Computed values

optB88-vdW//rev-vdW-DF2 run on the reaction C2H5* → C2H4* + H* on Si-terminated IrSi(011) (axes b < a < c) (remark: not checked against measurements) finished: reaction energy (each species adsorbed separately) = 0.60 eV
DFT (PBEsol) run on oxygen vacancy in a stack of (010)-oriented monoclinic ZrO2 between two TiN(001) electrodes, at interface 2, 2.0 Å away from the last atomic plane of the electrode, bonded to 1×Ti and 2×Zr, 9.2×10¹³ cm⁻² (remark: one site in one model; includes a wider rearrangement of the stack; the oxide holds a little charge at the Fermi level; only its sign was checked against measurements) finished: shift of the electron barrier (positive if the effective work function rises) = 0.08 eV
HSE06 on r2SCAN+rVV10 geometries run on zinc blende ZnO doped with Ti on 2.08% of cation sites, charge-compensated by cation vacancies on 2.08% of cation sites, 0 GPa, Zn46TiO48 quasirandom supercell, single configuration (remark: not checked against measurements) finished: highest filled level relative to the wurtzite phase's (aligned at the anions) = 0.06 eV, lowest empty level relative to the wurtzite phase's (aligned at the anions) = -0.11 eV
transition-state theory on r2SCAN+rVV10 run on otherwise H-passivated Si(001)-2×1 surface, reaction Si3H8(g) → Si2H5* + SiH3* (dissociative adsorption) at the two atoms of one dimer (bare Ge and bare Ge), 2.36 nm² slab cell (remark: this method missed its lab check on barriers) finished: log10 of the rate constant of crossing the barrier in s⁻¹ (from the adsorbed state, 800 °C) = 9.4, log10 of the rate constant of crossing the barrier in s⁻¹ (from the adsorbed state, 1000 °C) = 9.7